{"formula": "Sc6Co2Pt", "sg": "Immm, No. 71", "xc": "DFT (r2SCAN)", "remark": "metallic, and in good metals electrons carry most of the heat", "B/G": 2.58, "v_l [km s⁻¹]": 4.84, "transverse speed of sound [km s⁻¹]": 2.45, "Debye-averaged speed of sound [km s⁻¹]": 2.74, "characteristic Debye temperature Θ [K]": 307, "κ_min [W m-1 K-1]": 0.76}
{"formula": "W3MoSe4S4", "sg": "P-6m2", "xc": "r2SCAN+rVV10", "E_above_hull [meV/atom]": 29, "E_coh [eV per atom]": 5.30, "D_calc [g/cc]": 7.82, "formation energy with SOC [eV per atom]": -0.753}
{"formula": "LiPbInO4", "sg": "Imma, No. 74", "xc": "DFT (r2SCAN)", "volume per atom [A^3/atom]": 13.6}
{"formula": "Mg2Ag7In2", "sg": "Imm2, No. 44", "xc": "DFT (r2SCAN)", "interband imaginary permittivity ε″ at 0.5 eV": 106, "interband imaginary permittivity ε″ at 0.75 eV": 66, "interband imaginary permittivity ε″ at 1 eV": 43, "interband imaginary permittivity ε″ at 1.25 eV": 28, "interband imaginary permittivity ε″ at 1.5 eV": 22, "interband imaginary permittivity ε″ at 2 eV": 16}
{"formula": "Y8PTe4S3", "sg": "R-3m, No. 166", "xc": "r2SCAN+rVV10", "volume per atom [A^3/atom]": 25.0}
{"formula": "Mg2ZnSnF8", "sg": "Cmmm, No. 65", "xc": "DFT (r2SCAN)", "elastic constant C44 [GPa]": 11.1, "elastic constant C55 [GPa]": 45.4, "elastic constant C66 [GPa]": 10.8}
{"formula": "Sr2Pt3AgAl4", "sg": "P-4m2, No. 115", "xc": "DFT (r2SCAN)", "calculated energy gap [eV]": 0.00}
{"formula": "Mg3Pd2AgIn3", "sg": "P-62m, No. 189", "xc": "DFT (r2SCAN)", "interband imaginary permittivity ε″ at 0.5 eV": 83, "interband imaginary permittivity ε″ at 0.75 eV": 62, "interband imaginary permittivity ε″ at 1 eV": 42, "interband imaginary permittivity ε″ at 1.25 eV": 38, "interband imaginary permittivity ε″ at 1.5 eV": 24, "interband imaginary permittivity ε″ at 2 eV": 10}
{"formula": "Mo4Fe2C", "sg": "Fd-3m, No. 227", "xc": "DFT (r2SCAN)", "iron site moment [μB]": 2.46}
{"formula": "Ca2Pd2Au15", "sg": "R-3m, No. 166", "xc": "DFT (r2SCAN)", "CIE L*": 81, "CIE a*": 2, "color parameter b*": 8, "CIELAB chroma": 8}
{"formula": "Sr2Mg5Ag5", "sg": "Pmmm, No. 47", "xc": "DFT (r2SCAN)", "G-modulus [GPa]": 21.6, "elastic modulus (E) [GPa]": 56.1, "Poisson's ratio": 0.30, "D_calc [g/cc]": 4.92, "B [GPa]": 46.1, "universal elastic anisotropy index": 0.18}
{"formula": "Fr2MnBr4", "sg": "P21/m, No. 11", "xc": "hybrid DFT (HSE06)", "calculated smallest direct gap [eV]": 4.66, "calculated band gap including spin-orbit coupling [eV]": 4.59}
{"formula": "Rb2Th(SH)2S2", "sg": "C2/m", "xc": "r2SCAN+rVV10", "valence-band separation E_v1 − E_v2 [eV]": 0.09}
{"formula": "Zr4AuZn", "sg": "P4/mmm, No. 123", "xc": "DFT (r2SCAN)", "spectral position of the reflectivity minimum [nm]": 570, "reflectivity at the dip [%]": 55}
{"formula": "NaPuGe2Br8", "sg": "P2/m, No. 10", "xc": "r2SCAN+rVV10", "E_f [eV per atom]": -1.18}
{"formula": "SrCaY2S4", "sg": "P2/m, No. 10", "xc": "DFT (r2SCAN)", "plasma energy [eV]": 4.45, "Fermi velocity v_F (rms) [×10⁵ m/s]": 7.12, "ρ·λ [×10⁻¹⁶ Ω m²]": 18.3, "plasma frequency along the direction where it is lowest [eV]": 3.73, "maximum Drude plasma frequency [eV]": 4.81, "product of bulk resistivity and mean free path (ρ_0λ) along the optimal axis [×10⁻¹⁶ Ω m²]": 16.0}
{"formula": "Ca3Cu4Zn2", "sg": "C2/m, No. 12", "xc": "DFT (r2SCAN)", "product of resistivity and electron mean free path along the least favourable axis [×10⁻¹⁶ Ω m²]": 19.0}
{"formula": "C20H20CdN2O8", "sg": "P-1, No. 2", "xc": "r2SCAN+rVV10 shifted to the HSE06 gap", "calculated E_onset − E_g [eV]": 1.08, "direct optical absorption onset E_onset at 10 μm⁻¹ [eV]": 4.41, "589 nm absorption coefficient due to k-conserving transitions [per μm]": 0.00, "photovoltaic efficiency limit of a 0.5 μm film from direct optical transitions [%]": 2.1}
{"formula": "Rb2Mg3O4", "sg": "C2/c", "xc": "DFT (r2SCAN)", "valence-band separation E_v1 − E_v2 [eV]": 0.00}
{"formula": "Ni4ZnIn", "sg": "C2/m, No. 12", "xc": "DFT (r2SCAN)", "B_0 [GPa]": 169}
{"formula": "Se", "sg": "P212121", "xc": "r2SCAN with spin–orbit coupling", "valence-band spin splitting [meV]": 20, "valence-band spin-splitting constant [eV Å]": 0.21, "CB spin splitting [meV]": 34}
{"formula": "Ti5Mn", "sg": "P4/mmm", "xc": "DFT (r2SCAN)", "optical reflectivity R at 450 nm [%]": 54, "optical reflectivity R at 550 nm [%]": 51, "optical reflectivity R at 633 nm [%]": 50, "optical reflectivity R at 650 nm [%]": 50}
{"formula": "La2PdTe", "sg": "Cmcm, No. 63", "xc": "r2SCAN+rVV10", "spectral position of the reflectivity minimum [nm]": 430, "reflectivity at the dip [%]": 30}
{"formula": "Na5PuO4", "sg": "C2/m", "xc": "r2SCAN shifted to the HSE06 gap", "calculated E_onset − E_g [eV]": 0.40, "direct optical absorption onset E_onset at 10 μm⁻¹ [eV]": 0.83, "589 nm absorption coefficient due to k-conserving transitions [per μm]": 18, "photovoltaic efficiency limit of a 0.5 μm film from direct optical transitions [%]": 4.9}